Relaxed structures from a DFT study of Er on Zn's site in Zn4SeS3 (P-43m)

They can include metastable forms and reference structures, such as a clean host or a free molecule. Learned potentials proposed many of the starting structures, and made any amorphous part.

A periodic cell (ErS18Se6Zn23, charge +1), relaxed in HSE06 with forces of up to 0.14 eV/Å left:
48
Lattice="-5.4591 -5.4591 5.4591 -5.4591 5.4591 5.4591 -5.4591 0 -10.9182" pbc="T T T"
Zn -6.933 1.378 -6.811
S -8.058 -2.578 -5.609
Se -5.427 0.032 -5.495
S -8.21 2.736 -5.438
Zn -9.52 1.383 -4.064
Er -9.476 -4.034 -4.031
Zn -6.782 -1.323 -4.044
S -10.893 2.738 -2.757
S -5.469 -2.728 -2.726
S -8.191 -0.006 -2.734
S -2.736 -0.019 -2.747
S -5.424 2.685 -2.721
S -11.059 -2.588 -2.608
Zn -12.255 1.383 -1.468
Zn -4.061 -1.397 -1.398
Zn -6.85 1.385 -1.395
Zn -6.783 -4.047 -1.323
Zn -9.505 -1.327 -1.329
Zn -9.526 3.971 -1.324
S -8.186 -2.725 -0.01
Se -10.943 0.032 0.037
Se -5.458 -0.011 -0.007
S -8.174 2.681 0.034
Zn -9.492 -4.066 1.391
Zn -12.244 -1.485 1.389
Zn -6.866 -1.382 1.392
Zn -9.513 1.393 1.437
Zn -4.075 1.408 1.362
Zn -6.856 4.047 1.403
S -5.475 -2.721 2.718
S -8.188 -0.008 2.739
S -2.725 0.028 2.685
S -5.464 2.703 2.716
S -13.51 -0.152 2.868
Zn -6.912 -4.031 4.002
Zn -4.099 -1.329 3.974
Zn -4.047 4.008 4.008
Zn -9.52 -1.398 4.051
Zn -6.861 1.393 4.06
S -8.191 -2.727 5.446
S -8.207 2.71 5.448
Se -5.557 5.369 5.357
Se -10.892 -0.026 5.49
Se -5.458 -0.006 5.46
Zn -6.939 -1.331 6.822
Zn -9.537 1.412 6.86
Zn -6.91 4.01 6.868
S -8.217 0.028 8.203

A periodic cell (ErS18Se6Zn23, net moment 1 μB), relaxed in HSE06 with forces of up to 0.15 eV/Å left:
48
Lattice="-5.4591 -5.4591 5.4591 -5.4591 5.4591 5.4591 -5.4591 0 -10.9182" pbc="T T T"
Zn -6.943 1.332 -6.796
S -8.034 -2.593 -5.707
S -8.225 2.727 -5.465
Se -5.467 -0.019 -5.439
Zn -9.52 1.407 -4.065
Zn -6.878 -1.436 -3.971
Er -9.301 -3.87 -3.854
S -10.911 2.726 -2.759
S -2.704 -0.017 -2.72
S -8.18 0.062 -2.73
S -5.411 2.685 -2.721
S -11.171 -2.599 -2.606
Zn -6.943 -3.946 -1.477
Zn -9.42 -1.464 -1.451
Zn -12.246 1.323 -1.488
Zn -4.026 -1.394 -1.382
Zn -6.848 1.423 -1.387
Zn -9.56 3.946 -1.304
Se -10.882 -0.031 -0.026
Se -5.466 -0.016 -0.006
S -8.193 -2.729 0.083
S -8.169 2.688 0.058
Zn -12.222 -1.512 1.34
Zn -9.501 -4.106 1.418
Zn -6.865 -1.38 1.425
Zn -1.404 -1.4 1.396
Zn -9.508 1.356 1.414
Zn -4.089 1.421 1.361
Zn -6.835 4.082 1.382
S -5.477 -2.729 2.722
S -2.746 0.028 2.671
S -10.839 2.732 2.732
S -5.462 2.734 2.721
S -8.178 0 2.762
S -13.51 -0.287 2.859
Zn -4.101 -1.339 3.96
Zn -4.076 4.061 4.044
Zn -6.872 -4.052 4.052
Zn -9.555 -1.366 4.059
Zn -6.852 1.412 4.065
S -8.221 -2.721 5.424
Se -10.966 0.051 5.413
Se -5.468 -5.454 5.454
Se -5.459 -0.012 5.457
S -8.178 2.726 5.472
Zn -6.973 -1.338 6.803
Zn -9.568 1.413 6.821
S -8.252 0.029 8.167

A periodic cell (ErS18Se6Zn23, charge -1), relaxed in HSE06 with forces of up to 0.14 eV/Å left:
48
Lattice="-5.4591 -5.4591 5.4591 -5.4591 5.4591 5.4591 -5.4591 0 -10.9182" pbc="T T T"
Zn -6.877 -1.422 -9.489
Zn -6.891 1.315 -6.775
S -8.022 -2.63 -5.719
S -8.197 2.739 -5.487
Se -5.529 -0.088 -5.375
Se -10.908 0.005 -5.445
Zn -9.51 1.458 -4.069
Zn -4.084 1.324 -4.044
Er -9.336 -3.958 -3.939
Zn -7.031 -1.601 -3.797
S -11.165 -2.652 -2.653
S -2.708 -0.019 -2.719
S -8.153 0.185 -2.724
S -10.915 2.729 -2.735
Zn -9.017 -1.838 -1.834
Zn -7.195 -3.689 -1.73
Zn -3.993 -1.406 -1.368
Zn -12.182 1.267 -1.442
Zn -6.821 1.482 -1.366
Zn -9.563 3.977 -1.276
Se -10.759 -0.14 -0.128
Se -5.453 -0.023 -0.005
S -8.163 2.707 0.074
S -8.182 -2.726 0.217
Zn -12.165 -1.465 1.299
Zn -9.521 1.294 1.351
Zn -4.076 1.414 1.361
Zn -6.809 4.118 1.361
Zn -6.845 -1.37 1.474
S -10.855 -2.743 2.742
S -5.444 -2.732 2.749
S -2.741 0.027 2.689
S -10.736 2.714 2.727
S -5.455 2.731 2.71
S -13.518 -0.312 2.83
S -8.17 0.014 2.782
Zn -6.895 -4.034 4.032
Zn -4.078 -1.341 3.992
Zn -9.586 -1.317 4.091
Zn -6.848 1.424 4.07
Se -11.051 0.115 5.347
S -8.228 -2.708 5.421
Se -5.525 5.405 5.398
S -8.178 2.703 5.508
Zn -6.961 -1.35 6.815
Zn -9.611 1.361 6.798
S -8.235 0.037 8.161
Zn -9.506 -1.413 9.475

A periodic cell (ErS18Se6Zn23, charge -3), relaxed in HSE06:
48
Lattice="-5.4591 -5.4591 5.4591 -5.4591 5.4591 5.4591 -5.4591 0 -10.9182" pbc="T T T"
Zn -6.891 1.331 -6.923
S -7.969 -2.464 -5.603
Se -5.319 0.068 -5.556
S -8.229 2.556 -5.513
Zn -6.701 -1.261 -4.05
Er -9.206 -4.134 -4.003
Zn -9.558 1.411 -3.991
Zn -12.343 3.91 -3.965
S -11.154 -2.705 -2.828
S -8.098 0.076 -2.762
S -2.729 -0.056 -2.744
S -10.993 2.6 -2.658
Zn -9.046 -1.936 -1.879
Zn -7.28 -3.669 -1.759
Zn -4.027 -1.427 -1.385
Zn -6.804 1.464 -1.417
Zn -9.563 3.835 -1.368
Zn -12.645 0.872 -0.862
Zn -14.499 -0.846 -0.849
Se -10.552 -0.206 -0.206
Se -5.46 -0.026 0.004
Se -0.23 -0.049 0.019
S -8.146 2.663 0.066
S -8.08 -2.711 0.293
Zn -12.478 -1.141 0.943
Zn -9.493 1.267 1.36
Zn -4.144 1.46 1.408
Zn -6.766 4.065 1.367
Zn -9.497 -4.026 1.479
Zn -6.813 -1.34 1.552
S -2.775 -0.012 2.642
S -10.934 -2.715 2.673
S -10.797 2.736 2.652
S -5.424 -2.75 2.812
S -8.174 0.022 2.838
S -5.42 2.806 2.758
S -13.439 -0.415 2.917
Zn -6.953 -4.052 4.022
Zn -9.674 -1.354 4.044
Zn -4.064 -1.324 4.046
Zn -6.805 1.488 4.028
Se -11.082 0.12 5.329
S -8.305 -2.728 5.377
Se -5.484 0.011 5.46
S -8.219 2.687 5.479
Zn -7.005 -1.38 6.748
Zn -9.646 1.348 6.783
S -8.24 0.04 8.035

A periodic cell (ErS18Se6Zn23, charge -2, net moment 1 μB), relaxed in HSE06:
48
Lattice="-5.4591 -5.4591 5.4591 -5.4591 5.4591 5.4591 -5.4591 0 -10.9182" pbc="T T T"
Zn -6.854 1.302 -6.801
S -7.974 -2.69 -5.832
Se -10.868 -0.016 -5.458
S -8.191 2.719 -5.527
Se -5.547 -0.112 -5.36
Zn -4.092 1.306 -4.055
Zn -9.473 1.454 -4.073
Zn -12.305 4.061 -4.051
Er -9.24 -3.889 -3.904
Zn -7.221 -1.673 -3.733
S -10.888 2.742 -2.777
S -11.162 -2.663 -2.679
S -2.72 -0.026 -2.693
S -8.15 0.252 -2.659
Zn -9.049 -1.851 -1.829
Zn -7.264 -3.741 -1.656
Zn -12.164 1.239 -1.522
Zn -4.037 -1.418 -1.37
Zn -6.825 1.54 -1.334
Zn -9.556 4.015 -1.304
Se -10.763 -0.136 -0.136
Se -5.471 -0.004 0.012
S -8.187 2.735 0.107
S -8.191 -2.691 0.277
Zn -12.159 -1.503 1.271
Zn -9.567 1.321 1.368
Zn -4.07 1.421 1.361
Zn -6.823 4.123 1.386
Zn -6.855 -1.343 1.513
S -10.836 -2.749 2.748
S -5.449 -2.725 2.748
S -2.733 0.031 2.665
S -5.454 2.734 2.716
S -13.48 -0.364 2.784
S -8.179 0.055 2.802
S -10.794 2.706 2.753
Zn -6.881 -4.049 4.038
Zn -4.028 -1.378 3.982
Zn -9.591 -1.305 4.08
Zn -6.83 1.426 4.099
S -8.238 -2.711 5.396
Se -11.053 0.113 5.369
Se -5.478 5.446 5.415
S -8.176 2.724 5.505
Zn -6.938 -1.382 6.788
Zn -9.606 1.379 6.802
S -8.238 0.004 8.108
Zn -9.503 -1.397 9.477

A periodic cell (ErS18Se6Zn23, charge +1), relaxed in DD-RSH-CAM with forces of up to 0.21 eV/Å left:
48
Lattice="-5.4591 -5.4591 5.4591 -5.4591 5.4591 5.4591 -5.4591 0 -10.9182" pbc="T T T"
Zn -6.934 1.382 -6.811
S -8.064 -2.583 -5.602
Se -10.915 -0.01 -5.456
Se -5.423 0.038 -5.503
S -8.213 2.74 -5.436
Zn -9.519 1.382 -4.064
Er -9.479 -4.036 -4.033
Zn -6.778 -1.319 -4.049
S -10.89 2.743 -2.76
S -5.474 -2.729 -2.728
S -8.193 -0.01 -2.736
S -2.737 -0.022 -2.746
S -5.423 2.682 -2.719
S -11.052 -2.593 -2.613
Zn -12.255 1.387 -1.469
Zn -4.063 -1.399 -1.4
Zn -6.851 1.383 -1.396
Zn -6.781 -4.05 -1.321
Zn -9.51 -1.323 -1.325
Zn -9.524 3.972 -1.325
S -8.188 -2.725 -0.014
Se -10.95 0.038 0.042
Se -5.459 -0.013 -0.008
S -8.172 2.679 0.034
Zn -9.49 -4.067 1.39
Zn -12.244 -1.485 1.392
Zn -6.867 -1.384 1.391
Zn -9.514 1.392 1.44
Zn -4.076 1.408 1.36
Zn -6.856 4.046 1.403
S -5.475 -2.721 2.72
S -8.187 -0.009 2.739
S -2.722 0.031 2.683
S -5.464 2.701 2.717
S -13.516 -0.143 2.862
Zn -6.912 -4.033 4.003
Zn -4.096 -1.329 3.974
Zn -4.049 4.009 4.01
Zn -9.519 -1.4 4.052
Zn -6.859 1.39 4.062
S -8.188 -2.728 5.448
S -8.208 2.709 5.446
Se -5.552 5.375 5.363
Se -10.889 -0.029 5.492
Zn -6.94 -1.331 6.825
Zn -9.537 1.412 6.86
Zn -6.909 4.011 6.865
S -8.219 0.031 8.207

A periodic cell (ErS18Se6Zn23, net moment 1 μB), relaxed in DD-RSH-CAM with forces of up to 0.25 eV/Å left:
48
Lattice="-5.4591 -5.4591 5.4591 -5.4591 5.4591 5.4591 -5.4591 0 -10.9182" pbc="T T T"
Zn -6.943 1.331 -6.795
S -8.037 -2.597 -5.701
Se -10.915 -0.016 -5.458
S -8.226 2.731 -5.467
Se -5.47 -0.021 -5.438
Zn -9.522 1.41 -4.066
Zn -6.878 -1.437 -3.968
Zn -4.042 1.347 -4.04
Er -9.317 -3.885 -3.872
S -10.912 2.729 -2.76
S -2.701 -0.02 -2.717
S -8.181 0.066 -2.731
S -5.409 2.684 -2.721
S -11.165 -2.603 -2.61
Zn -6.943 -3.943 -1.477
Zn -9.417 -1.463 -1.45
Zn -12.246 1.322 -1.489
Zn -4.025 -1.395 -1.379
Zn -6.847 1.424 -1.386
Zn -9.56 3.947 -1.303
Se -10.881 -0.033 -0.028
Se -5.467 -0.016 -0.007
S -8.195 -2.73 0.088
S -8.168 2.688 0.061
Zn -12.221 -1.512 1.34
Zn -6.863 -1.38 1.425
Zn -1.402 -1.396 1.395
Zn -9.507 1.35 1.413
Zn -4.092 1.422 1.359
Zn -6.832 4.084 1.381
S -5.477 -2.731 2.724
S -2.746 0.031 2.667
S -10.834 2.73 2.731
S -5.462 2.735 2.722
S -8.175 0 2.765
S -13.515 -0.28 2.854
Zn -4.099 -1.34 3.959
Zn -4.078 4.064 4.046
Zn -6.87 -4.054 4.055
Zn -9.557 -1.364 4.061
Zn -6.848 1.411 4.068
S -8.221 -2.722 5.422
Se -10.971 0.056 5.408
Se -5.461 -5.446 5.462
S -8.175 2.725 5.474
Zn -6.974 -1.339 6.804
Zn -9.57 1.413 6.818
S -8.256 0.031 8.167

A periodic cell (ErS18Se6Zn23, charge -1), relaxed in DD-RSH-CAM:
48
Lattice="-5.4591 -5.4591 5.4591 -5.4591 5.4591 5.4591 -5.4591 0 -10.9182" pbc="T T T"
Zn -6.885 -1.42 -9.483
Zn -6.895 1.312 -6.77
S -8.023 -2.656 -5.716
S -8.203 2.749 -5.493
Se -5.531 -0.097 -5.369
Se -10.894 0.003 -5.445
Zn -9.508 1.466 -4.069
Zn -4.086 1.313 -4.04
Er -9.328 -3.949 -3.931
Zn -7.025 -1.601 -3.796
S -11.165 -2.668 -2.663
S -2.706 -0.02 -2.711
S -8.152 0.189 -2.726
S -10.915 2.74 -2.739
Zn -9.053 -1.802 -1.792
Zn -7.171 -3.706 -1.706
Zn -12.18 1.259 -1.458
Zn -3.992 -1.412 -1.367
Zn -6.823 1.487 -1.367
Zn -9.556 3.971 -1.276
Se -10.76 -0.152 -0.14
Se -5.461 -0.023 -0.011
S -8.158 2.705 0.084
S -8.185 -2.732 0.222
Zn -12.161 -1.478 1.3
Zn -9.514 1.28 1.347
Zn -4.079 1.413 1.355
Zn -6.812 4.127 1.36
Zn -6.841 -1.372 1.473
S -10.846 -2.746 2.748
S -2.744 0.036 2.687
S -10.723 2.704 2.722
S -5.457 2.735 2.698
S -5.443 -2.733 2.754
S -13.526 -0.307 2.812
S -8.157 0.017 2.785
Zn -6.902 -4.025 4.033
Zn -4.067 -1.348 3.993
Zn -9.586 -1.307 4.084
Zn -6.839 1.43 4.072
Se -11.06 0.129 5.335
S -8.236 -2.699 5.421
Se -5.531 5.412 5.405
S -8.175 2.701 5.507
Zn -6.957 -1.349 6.812
Zn -9.617 1.368 6.794
S -8.247 0.035 8.153
Zn -9.515 -1.41 9.471

A periodic cell (ErS18Se6Zn23, charge -3), relaxed in DD-RSH-CAM:
48
Lattice="-5.4591 -5.4591 5.4591 -5.4591 5.4591 5.4591 -5.4591 0 -10.9182" pbc="T T T"
Zn -6.892 1.324 -6.923
S -7.964 -2.449 -5.618
Se -5.326 0.058 -5.548
S -8.244 2.542 -5.515
Er -9.187 -4.133 -4.014
Zn -6.717 -1.28 -4.032
Zn -9.558 1.398 -3.975
Zn -12.348 3.908 -3.946
S -11.154 -2.717 -2.843
S -2.734 -0.047 -2.738
S -8.091 0.075 -2.746
S -11.028 2.558 -2.628
Zn -9.06 -1.93 -1.831
Zn -7.258 -3.715 -1.724
Zn -4.032 -1.424 -1.388
Zn -6.805 1.485 -1.427
Zn -9.584 3.81 -1.347
Zn -14.511 -0.867 -0.879
Zn -12.601 0.893 -0.927
Se -10.529 -0.233 -0.212
Se -0.234 -0.059 0.031
Se -5.46 -0.009 -0.003
S -8.131 2.668 0.082
S -8.059 -2.708 0.309
Zn -12.451 -1.185 0.956
Zn -9.481 1.256 1.35
Zn -4.146 1.478 1.411
Zn -6.769 4.082 1.377
Zn -9.5 -4.024 1.467
Zn -6.796 -1.327 1.562
S -10.946 -2.689 2.64
S -2.789 -0.004 2.64
S -10.787 2.722 2.647
S -5.419 -2.753 2.819
S -8.156 0.041 2.84
S -5.395 2.849 2.779
S -13.484 -0.45 2.911
Zn -6.951 -4.054 4.035
Zn -9.676 -1.334 4.017
Zn -6.79 1.517 4.034
Zn -4.067 -1.311 4.054
Se -11.093 0.134 5.312
S -8.328 -2.719 5.356
Se -5.49 0.021 5.463
S -8.215 2.704 5.477
Zn -7.01 -1.391 6.732
Zn -9.652 1.365 6.767
S -8.255 0.033 8.008

A periodic cell (ErS18Se6Zn23, charge -2, net moment 1 μB), relaxed in DD-RSH-CAM with forces of up to 0.11 eV/Å left:
48
Lattice="-5.4591 -5.4591 5.4591 -5.4591 5.4591 5.4591 -5.4591 0 -10.9182" pbc="T T T"
Zn -6.843 -1.39 -9.518
Zn -6.866 1.294 -6.797
S -7.97 -2.721 -5.824
Se -10.862 -0.017 -5.452
S -8.205 2.721 -5.536
Se -5.547 -0.113 -5.358
Zn -4.089 1.302 -4.052
Zn -9.47 1.459 -4.07
Er -9.248 -3.882 -3.885
Zn -7.21 -1.663 -3.747
S -10.89 2.749 -2.783
S -11.186 -2.672 -2.681
S -2.721 -0.023 -2.685
S -8.142 0.254 -2.665
Zn -9.083 -1.821 -1.799
Zn -7.257 -3.76 -1.64
Zn -12.158 1.226 -1.541
Zn -4.036 -1.43 -1.377
Zn -6.821 1.545 -1.337
Zn -9.552 4.011 -1.31
Se -10.756 -0.148 -0.146
Se -5.47 -0.011 0.003
S -8.181 2.739 0.104
S -8.186 -2.693 0.283
Zn -12.157 -1.523 1.259
Zn -9.557 1.319 1.362
Zn -4.069 1.417 1.357
Zn -6.828 4.127 1.391
Zn -6.849 -1.341 1.518
S -10.83 -2.746 2.749
S -2.738 0.023 2.664
S -10.798 2.695 2.746
S -5.45 2.74 2.709
S -5.448 -2.724 2.76
S -13.48 -0.373 2.764
S -8.17 0.062 2.803
Zn -6.88 -4.046 4.046
Zn -4.018 -1.388 3.997
Zn -9.589 -1.294 4.073
Zn -6.82 1.433 4.101
Se -5.461 -5.447 5.437
S -8.247 -2.708 5.393
Se -11.058 0.116 5.368
S -8.173 2.722 5.506
Zn -6.945 -1.379 6.783
Zn -9.613 1.391 6.8
S -8.252 0.006 8.099
Zn -9.512 -1.383 9.482
